| compound | symmetry | system | functional | remark | result |
|---|---|---|---|---|---|
| AgF | P63/mmc | (10-10) surface | r²SCAN | on (10−10), next to Ag and F | H2 dissociation barrier starting from the gas-phase molecule at the r2SCAN level 0.28 eV; r²SCAN barrier height ΔE‡ for dissociating adsorbed H2 0.40 eV; H2 dissociation TS energy (r2SCAN) 0.28 eV; EFS(H2 dissociation, adjacent fragments, r²SCAN) -0.57 eV |
| cubic SnIrFe(110) | F-43m | - | r²SCAN | - | γ_surf 1.60 J/m2 |
| tetragonal ordered Mg0.5Zn0.5S | I-42d | - | DD-RSH-CAM with spin-orbit coupling | - | calculated Eg 4.79 eV |
| Ta2Hg2O7 pyrochlore | - | - | r2SCANh | - | net magnetization 0.00 μ_B/atom |
| trigonal InTa2Sc3B8Sb | P3m1 | - | r²SCAN | - | net magnetization 0.00 μ_B/atom |
| tetragonal Sn2CdBeP4 | I-4 | - | a search for surface states (r2SCAN) | may differ on a face or cut of like energy | calculated intrusion of empty surface bands into the bulk gap 0.42 eV; calculated in-gap extent of occupied surface states above the bulk VBM 0.07 eV; calculated total in-gap energy width of surface states 0.49 eV |
| rhombohedral InAuZn2S4 | R-3m | - | r²SCAN | - | ΔHf -0.76 eV atom⁻¹ |
| rhombohedral Cu3S2 | R-3m | - | GGA-PBEsol | - | net magnetization 0.00 μ_B/atom |
| K4HgCdTe2 | R-3m | neutral Te vacancy, Te-rich | r2SCAN+rVV10 | - | formation enthalpy 3.58 eV |
| hexagonal InLa2RbGeTe2(10-16) | P63/mmc | - | r2SCAN+rVV10 | - | γ_surf 0.54 J/m2 |
| tetragonal MnMg30CuO32 | P4/mmm | - | r2SCAN+U | - | density 3.77 g cm⁻³; decomposition energy ΔEd (compound minus competing phases) 17 meV atom⁻¹ |
| hexagonal Ga4Pd6La(20-21) | P-6m2 | - | the study of adsorption in HSE06 (starting from r2SCAN's structures) | - | H adsorption energy (HSE06) -0.54 eV; CO adsorption energy (HSE06) -1.35 eV; HSE06 adsorption energy of H relative to that of CO 0.81 eV |